DFT results

We ran ωB97X-D3(BJ) on the gas-phase insertion MoHCp(CO)3 + SiH2 → Mo(SiH3)Cp(CO)3 and found that its Hirshfeld charge at the Mo center of the product is 0.29 e and its Hirshfeld charge at the Si center of the product is 0.13 e.
When the gas-phase addition MoO2(acac)2 + HCHO → Mo(HCOO)(acac)2(OH) (acac: acetylacetonate) is calculated with ωB97X-D3(BJ), the Hirshfeld charge at the Mo center of the product is 0.78 e and the Hirshfeld (stockholder) charge on the carbon atom at the site of reaction in the product is 0.16 e.